{"formula": "intermetallic LaAg2Zn3", "sg": "P6/mmm", "xc": "r2SCAN meta-GGA", "mean Bader charge on lanthanum atoms [e]": 1.47, "mean Bader charge on silver atoms [e]": -0.55, "mean Bader charge on zinc atoms [e]": -0.12}
{"formula": "Na3VSe4 (sodium vanadium selenide)", "sg": "P-43m", "xc": "r2SCAN+rVV10", "mean Bader charge on sodium atoms [e]": 0.86, "mean Bader charge on vanadium atoms [e]": 1.46, "mean Bader charge on selenium atoms [e]": -1.01}
{"formula": "VPd5Au4", "sg": "P4/mmm", "xc": "r2SCAN meta-GGA", "mean Bader charge on vanadium atoms [e]": 1.11, "mean Bader charge on palladium atoms [e]": -0.15, "mean Bader charge on gold atoms [e]": -0.09}
{"formula": "Ti2NbP2 (titanium niobium phosphide)", "sg": "P4/mbm", "xc": "r2SCAN meta-GGA", "mean Bader charge on titanium atoms [e]": 1.31, "mean Bader charge on niobium atoms [e]": 0.52, "mean Bader charge on phosphorus atoms [e]": -1.58}
{"formula": "Ta6MoFe5", "sg": "Cmmm", "xc": "r2SCAN meta-GGA", "mean Bader charge on tantalum atoms [e]": 0.77, "mean Bader charge on molybdenum atoms [e]": -0.76, "mean Bader charge on iron atoms [e]": -0.78}
{"formula": "(NH4)2(N2H6)(SO4)2", "sg": "P-1", "xc": "r2SCAN+rVV10", "mean Bader charge on nitrogen atoms [e]": -1.01, "mean Bader charge on hydrogen atoms [e]": 0.52, "mean Bader charge on sulfur atoms [e]": 4.05, "mean Bader charge on oxygen atoms [e]": -1.42}
{"formula": "C7H6ClFO3S", "sg": "P2_1/c", "xc": "r2SCAN+rVV10", "mean Bader charge on carbon atoms [e]": 0.14, "mean Bader charge on hydrogen atoms [e]": 0.12, "mean Bader charge on oxygen atoms [e]": -1.33, "mean Bader charge on sulfur atoms [e]": 3.20, "mean Bader charge on chlorine atoms [e]": -0.20, "mean Bader charge on fluorine atoms [e]": -0.69}
{"formula": "Sr5Bi3O12", "sg": "P-1", "xc": "r2SCAN meta-GGA", "mean Bader charge on strontium atoms [e]": 1.62, "mean Bader charge on bismuth atoms [e]": 2.42, "mean Bader charge on oxygen atoms [e]": -1.28}